* gaseous BH(OH)2, name: dihydroxyborane: ωB97M-V//ωB97X-D3(BJ) energy of the relaxed cation relative to the cation at the neutral geometry -0.89 eV
* gaseous ZnCl(O2CH), name: chloro(formato)zinc: ωB97M-V//ωB97X-D3(BJ) ΔE_relax (cation, neutral geometry → rearranged cation geometry) -0.56 eV
* gaseous SiF(NHMe), name: fluoro(methylamido)silicon: ωB97M-V//ωB97X-D3(BJ) energy of the relaxed cation relative to the cation at the neutral geometry -0.44 eV
* gaseous CH2, name: methylene: ωB97M-V//ωB97X-D3(BJ) energy of the relaxed cation relative to the cation at the neutral geometry -0.02 eV, energy of the optimised anion relative to the vertically formed anion -0.44 eV